crystal  space group  case  method  strain-induced change in total energy [meV/atom]  average in-plane stress (σxx + σyy)/2 (tensile > 0) [GPa]
MoGeSi  I4mm  +1.6% biaxial strain in the (001) plane  LDA  9.619  6.990
ordered In0.5GaAl0.5O3  R3  +3% biaxial strain in the (0001) plane, other dimensions held  PBE  25.93  12.84